First-principles data

Compound  Space group  Method  Result
Nb2CoBaO8  P-1  r²SCAN+U  nearest-neighbour Nb–O distance 1.77 angstrom; nearest-neighbour Co–O distance 1.83 angstrom; nearest-neighbour Ba–O distance 2.68 angstrom
TiUAlO6  P-31c  r²SCAN+U shifted to the HSE06 gap  n_∞ 2.17; high-frequency relative permittivity 4.69; index of refraction n for 589 nm light 2.23; long-wavelength Δn 0.003; 589 nm birefringence 0.007; Abbe no. 25
MgGa2GeN4  I-42m  HSE06  calculated band-gap energy 3.43 eV
YFe6Sn6  P6/mmm  r²SCAN  density of states at the Fermi level with spin-orbit coupling 0.43 per eV per atom
Cd2HgMg6  P-62m  r²SCAN  unscreened free-electron (Drude) plasma energy 5.51 eV; minimum unscreened ħω_p over polarizations 5.30 eV; lowest plasmon energy 10.15 eV; −ε_1/ε_2 at 633 nm 1.5; solar energy absorption of an opaque layer 18 %; daylight transmission at 10 nm thickness 16 %
Ba2ZrO4  Pbam  r²SCAN  electron effective mass along c 0.39 mₑ; electron effective mass along the a axis 0.99 mₑ; effective mass of electrons along the crystallographic b axis 1.1 mₑ
Ag2KCs3H6  P-3m1  r²SCAN+rVV10  V_zz at the H nucleus 0.65 ×10²¹ V/m²; H-site field-gradient asymmetry parameter 0.16; unsigned quadrupole coupling constant (QCC) of H 0.045 MHz; highest NQR transition frequency for H 0.036 MHz
AgBi3O6  Cmc21  HSE06  calculated SOC-corrected band gap 0.00 eV
BaLa3Al2  Pmc21  r²SCAN  nearest-neighbour La–Al distance 3.16 angstrom; nearest-neighbour Ba–Al distance 3.43 angstrom
Pt2Sc  C2/m  r²SCAN  interband ε_2 at 3 eV 16; interband ε_2 at 5 eV 10
Ag5Ca2F12  P-1  r²SCAN  stiffness matrix element C45 2.2 GPa; stiffness matrix element C46 4.5 GPa; stiffness matrix element C56 2.8 GPa
UPb2Cs2Se6  C2/m  r²SCAN+rVV10  energy above the ground-state hull 22 meV per atom; cohesive energy E_c 3.84 eV atom⁻¹; mass per unit volume 5.83 g/cm³; heat of formation with spin-orbit effects included -1.091 eV atom⁻¹